First-principles data

Rb2NbF4 [I4/mmm]; r2SCAN (remark: doubtful: the cell is unstable against strain in DFT); elastic constant C11: 100.0 GPa; elastic constant C12: 30.27 GPa; elastic constant C13: 26.20 GPa; elastic constant C33: 74.68 GPa; elastic constant C44: -50.81 GPa
Zr4C3N [P4/mmm]; PBEsol (remark: doubtful: two programs disagree under PBEsol); elastic constant C11: 475.4 GPa; elastic constant C33: 510.6 GPa
Mo4WRu3 [P4/mmm]; MACE-MPA-0 (machine-learned potential) (remark: doubtful: the cell is unstable against strain in DFT); elastic constant C11: 203.0 GPa; elastic constant C12: 328.3 GPa; elastic constant C13: 208.3 GPa; elastic constant C33: 320.4 GPa; elastic constant C44: 61.82 GPa
xenon dichloride [I4/mmm]; SevenNet-0+D3(BJ) (machine-learned potential) (remark: doubtful: it relaxed to a cell whose proportions differ from the given one's by over 8%); elastic constant C11: 19.15 GPa; elastic constant C12: 20.22 GPa; elastic constant C13: 10.35 GPa; elastic constant C33: 25.07 GPa; elastic constant C44: 5.82 GPa